According to r2SCAN+rVV10 on rescaled rev-vdW-DF2 geometries, Al-terminated Al₃Ta(110) with one Al atom in the surface plane replaced by Ge (remark: the same calculation in rev-vdW-DF2 missed its lab check on pure metals) has a formation energy of substitutional Ge on the Al site (referenced to the elemental solids) of -0.07 eV and an E_segr from a like site at 5.3 Å depth to this site (negative if exothermic) of -0.65 eV.
According to PBE0-D3(BJ) on r2SCAN+rVV10 geometries, the reaction Si-O + H2O → Si-OH + H-O of one molecule with one Si-O bond in amorphous Hf2Si2O5N2 (at one 1.62 Å bond picked for a low transition state and for a low product, with the attacked Si bonded to 3 O and 1 N, and the leaving O to 2 Si at an angle of 132° to the bond) (remark: the same calculation in r2SCAN+rVV10 missed its lab check on reaction energies; a learned potential made the glass; other bonds change too; the search is unsure in glasses with a metal; includes a lasting rearrangement of the glass) has a Δ_rE relative to the infinitely separated molecule and glass, negative if exoergic of -1.15 eV.
At the r2SCAN ΔSCF on r2SCAN+rVV10 geometries level, a C atom (bonded to 3 H and Pt; C-Pt 2.05 Å; one of 2 alike) of intact adsorbed Pt(MeCp)Me3 on bare NiSi(010), in the setting Pnma, whose b is the shortest axis (coverage 0.89 per nm²) (remark: not checked against measurements; the thin slab distorts; the surface is metastable, as it has a lower form; partly dissociated, with a bond stretched by over 18%; at best metastable, as a reacted form is lower) shows a C 1s core-electron binding energy shift ΔCEBE relative to C with 3 H and Pt as bonded neighbours in Pt(MeCp)Me3 vapour, after adding the work function of the surface without the adsorbate of -0.58 eV, an initial-state part of the C 1s shift (relative to C bonded to 3 H and Pt in gaseous Pt(MeCp)Me3, after adding the adsorbate-free surface's work function) of 1.45 eV and a final-state (screening) part of the C 1s shift (relative to C bonded to 3 H and Pt in gaseous Pt(MeCp)Me3, after adding the adsorbate-free surface's work function) of -2.03 eV.
According to rev-vdW-DF2, the decomposition CH₃CHO* → CH₃CO* + H* over Ni-terminated δ-Ni₂Si(100), indexed with b < a < c has a TS C···H distance (bond cleavage) of 1.52 Å, a rigid-slab imaginary frequency at the first-order saddle point, given as a positive number of 672 cm-1, a transition-state net Bader charge of the adsorbate of -0.33 e and a ZPE correction to E_a,fwd of -0.13 eV.
At the LDA level, AlN (wurtzite), In content 8.33% of cation sites ((0001) layer biaxially strained by -3%, one Al₄₄In₄N₄₈ quasirandom cell, no configurational averaging) (remark: not checked against measurements) shows a longitudinal wave velocity along the c axis at constant electric displacement of 10.78 km s⁻¹.
According to LAK on r2SCAN geometries, an In atom (bonded to 6 O; 2.75 Å from the defect) at an O vacancy (charge 0; the missing O was bonded to 3 In and 1 Ga; nearest metals Ga at 1.7 Å, In at 2.0 Å, In at 2.5 Å, In at 2.7 Å and In at 3.2 Å) in amorphous In-Ga oxide (In:Ga = 1:1) (remark: such values missed their lab check, which had only other elements; a learned potential made the glass; it may ionize in a larger cell) has a C_Q (e²qQ/h) of ¹¹⁵In of -192 MHz.
According to HSE06-D3(BJ)//r2SCAN+rVV10, the reaction [C4H9O3P]H* + HfCl4 → [C4H9O3P]HfCl3* + HCl at a full inhibitor layer of butylphosphonic acid (bound by BuPO3H2 + OH* → PC4H10O3* + H2O; 4.7 per nm²), less one molecule per cell, on amorphous Ta₂O₅ surface bearing 4.7 OH groups per nm² (slab cell with a surface area of 1.27 nm²) (remark: not checked against measurements; from a constrained structure, not a true saddle; one patch of a glass that a learned potential made; the products lie above the transition state; the reference layer relaxed to a lower form; the slab has a lower form) has an energy of the transition state with respect to the separated reactants of -1.12 eV.
According to harmonic transition-state theory on RPBE//rev-vdW-DF2, Ir(CH₂CHCH₂)(CH₂CHCH)* dissociation into Ir(CH₂CHCH₂)* and CH₂CHCH* on the Al/Ir-terminated IrAl(110) surface has a base-10 logarithm of the forward reaction rate constant in s⁻¹ at 200 °C of 1.7, a base-10 logarithm of the forward reaction rate constant in s⁻¹ at 300 °C of 3.8, a base-10 logarithm of the forward reaction rate constant in s⁻¹ at 400 °C of 5.3 and a log10 of the reverse rate coefficient in s⁻¹ per surface site at 300 °C, for unit coverages of the reacting species of 9.0.
At the HSE06 (partly with r2SCAN force constants) + T-matrix and Boltzmann transport level, Rh_C in 3C-carborundum (q = +1, without phonon-carrier scattering) (remark: the same calculation in r2SCAN missed its lab check on dopants that give free carriers; the defect's scattering is probably a little low; may not be converged in the phonon mesh; from a small supercell, whose images affect the defect strongly) shows a κ_ph (T = 300 K, n_def = 1 × 10¹⁷ cm⁻³) of 539 W/m-K, a lattice thermal conductivity κ_L (300 K, 1e18 defects/cm³) of 525 W/m-K, a lattice thermal conductivity (LTC) with 1 × 10^19 defects/cm^3 at T = 300 K of 442 W/m-K and a phononic thermal conductivity at 300 K with 1 × 10²⁰ defects per cubic centimeter of 211 W/m-K.
At the LAK on r2SCAN geometries level, an O atom (bonded to 2 Ga and 1 Zn; 1.71 Å from the defect) at interstitial H (charge -1; as a hydroxyl; nearest metals Zn at 2.4 Å, Zn at 2.5 Å, Zn at 2.6 Å, Zn at 2.8 Å and Ga at 2.8 Å) in Ga-Zn-O in the amorphous phase (Ga:Zn at. ratio 2:1) (remark: such values missed their lab check; a learned potential made the glass; metals trap two of the electrons, and in HSE06 such forms are almost never as stable as charge +1; includes a lasting rearrangement of the glass) shows a ¹⁷O quadrupole coupling constant (C_Q) of 4.01 MHz.
At the HSE06 level, N_O in amorphous In-Ga-Zn-O (In:Ga:Zn = 2:1:1) (O site originally coordinated by two Ga at 1.86 and 1.90 Å and one In at 2.05 Å) (remark: a learned potential made the glass; not checked against measurements, and a related check on crystals missed; a single hole may be bound too weakly; one site in one model) shows a (+1/0) level's depth below the conduction band minimum of 1.14 eV, a (0/-1) level's depth below the conduction band minimum of 0.24 eV, a (+1/0) level relative to the valence band maximum of 1.33 eV and a (0/-1) level relative to the valence band maximum of 2.22 eV.
At the HSE06-D3//r2SCAN+rVV10 level, AlEt3 adsorbed on Si0.5Ge0.5(100), with OH on each dimer's Si and H on its Ge, on alternate sides of the row (coverage 0.82 per nm², reacted: split into AlC4H11O (with OH from the surface, unbound) and C2H5 (on Si), 1 Al-C bond opened) (remark: not checked against measurements; one random arrangement of the alloy; counts from the monomer, though the vapour can be largely dimers; other products may be lower) shows an energy of reactive adsorption from the gas phase, negative for exothermic adsorption of -1.78 eV.